Q: What does GGA-PBEsol give for KLaZrSnO₆ (P4̄2c) (remark: doubtful)?
A: The hole mass (harmonic mean over directions) is 1.544 m_e.

Q: What does SG4 give for Sr5Bi2OSe (P4/mmm)?
A: The hole mass (harmonic mean over directions) is 0.155 m_e, the shear modulus (Hill average) is 26.31 GPa, the Young's modulus (Hill average) is 64.94 GPa, the elastic constant C11 is 82.65 GPa and the elastic constant C12 is 19.70 GPa.

Q: What does optB88-vdW give for GeSc₂S₄ (I4̄m2)?
A: The hole mass (harmonic mean over directions) is 0.312 m_e.

Q: What does GGA-PBEsol give for Cs₂ZnSnTeSe₃ (Cm)?
A: The hole mass (harmonic mean over directions) is 0.508 m_e.

Task: estimate the GGA-PBEsol result for CdHgZn₂S₃Se (Cm).
Answer: hole mass (harmonic mean over directions) 0.234 m_e

Task: estimate the LDA result for C₃H₉ClSn (P2₁/m) (under an applied pressure of 2 GPa) (remark: doubtful).
Answer: hole mass (harmonic mean over directions) 2.293 m_e

Q: What does GGA-PBEsol give for Na4Ta3NbO12 (Im-3m) (remark: doubtful)?
A: The hole mass (harmonic mean over directions) is 1.605 m_e.

Q: What does EV93 give for Cs₂LiNF₆ (Fm3̄m) (under an applied pressure of 6 GPa) (remark: doubtful)?
A: The hole mass (harmonic mean over directions) is 4.063 m_e.

Q: What does GGA-PBEsol give for CsInMo₂O₈ (cesium indium molybdenum oxide) (P3̄m1) (+1.2% uniaxial deformation along [112̄0]) (remark: doubtful)?
A: The hole mass (harmonic mean over directions) is 3.361 m_e.

Q: What does r²SCAN give for Pb₃STe₂ (Immm) ((010) plane strained biaxially by +3%, remaining dimensions unchanged)?
A: The hole mass (harmonic mean over directions) is 0.155 m_e, the energy relative to the unstrained cell is 20.57 meV/atom and the mean in-plane stress, positive in tension is 3.163 GPa.

Q: What does GGA-PBEsol give for LiZrRhSi (F-43m)?
A: The hole mass (harmonic mean over directions) is 0.961 m_e, the shear modulus (Hill average) is 76.00 GPa, the Young's modulus (Hill average) is 196.1 GPa, the elastic constant C11 is 221.1 GPa and the elastic constant C12 is 123.2 GPa.

Q: What does rVV10 give for SbPbF₇ (P1̄) (under an applied pressure of 1 GPa) (remark: doubtful)?
A: The hole mass (harmonic mean over directions) is 3.139 m_e.